First-principles data

KIn6SbAs4Te2 [P-4m2], (001) surface / r²SCAN (remark: may be polar) / surface energy per unit area: 0.60 J m-2